Calculated properties

r²SCAN+D3(BJ)+SOC predicts that La2Au2Al (P4/mbm) has a theoretical band gap Eg of 0.00 eV.
PBEsol gives CsKTi2O12I2 (C2) an energy relative to the composition-weighted average of CsTiO6I and KTiO6I in their P312 forms of 8.016 meV/atom.
r²SCAN+SOC predicts that Mo replacing vanadium in VAgGa (P4/nmm) (1 in every 8 substituted) has a DOS near EF (about ±0.4 eV) of 0.454 states/eV per atom.
PBEsol gives Au substituting for Ru in Ru2Al3 (I4/mmm) (1 in 18) a DOS near EF (about ±0.4 eV) of 0.280 states/eV per atom.
PET-OMAD-S (machine-learned potential) gives Sr4P2ClBr (P2/m) a compression modulus of 31 GPa.
HSE06+D3 gives a nanosheet of Sn4TeS7 (P3m1) (1-layer-thick film) a theoretical band gap Eg of 1.62 eV.
When ThCl4 (I41/a) is measured, the formation enthalpy is -1186.8 kJ/mol (tetragonal, 298 K). PBEsol predicts that α-ThCl4 has a heat of formation of -2.26 eV per atom.
PBEsol predicts that V substituting for Mo (site 4 of 4) in W5Mo7 (P2/m) (1 in 14) has a substitution energy E_sub of -0.47 eV.
HISS+SOC predicts that PbClI (P4/nmm) has a theoretical band gap Eg of 2.99 eV.
r²SCAN-L gives Cu3NiO4 (Fmmm) a magnetization M of 0.28 μB per atom.
B3LYP+SOC predicts that a neutral Cd-on-Pb antisite defect (site 3 of 4) in Pb4Cd3S7 (Cm) (42 atoms/cell) has a theoretical largest Eg near the Fermi energy of 1.626 eV and a theoretical gap between the highest occupied and lowest unoccupied levels of 1.626 eV.
PET-MAD-S 1.6 (machine-learned potential) predicts that a neutral missing Ag atom (4-fold site) in Ba2Ag6As5 (I4/mmm) (26-site supercell, all Δμ = 0 relative to the elemental phases) has an energy of formation of 0.10 eV.